First-principles data

1. barium thioaluminate [No. 125]: HSE06 calculated bandgap energy 4.94 eV [experiment: BaAl2S4 (cubic, Pa-3): band gap = 4.1 eV]
2. Cd4Hg3Te7 [No. 5], Al_Cd defect (site 3 of 4), 1 in 8: PBEsol calculated energy gap between occupied and unoccupied states 0.000 eV
3. Ti4AgZn [No. 123], (110) facet, 6.2 Å film: r²SCAN surface energy 2.09 J/m^2
4. SrGa2Al [No. 62], (001) facet, 5.7 Å film: r²SCAN (remark: doubtful) electron work function 3.41 eV
5. TiNiCu4Al2 [No. 47], Ni_Ti (q = 0) defect, 32-atom cell: LDA DOS within ~0.4 eV of EF 0.548 states/eV per atom
6. monoclinic sodium hexafluoroscandate, (001) facet, 16.2 Å film: PBEsol calculated bandgap energy 6.41 eV
7. MnNi4Si6 [No. 121]: HSE06 DOS within ~0.4 eV of EF 0.253 states/eV per atom, spin polarisation in the vicinity of the Fermi level -14.45 %, largest on-site spin moment 4.272 μB
8. InSbSTe2 [No. 1], V_In (q = 0) defect (site 2 of 2), 30-atom cell, from the pure elements: r2SCAN+D3(BJ) (remark: doubtful) formation enthalpy 2.18 eV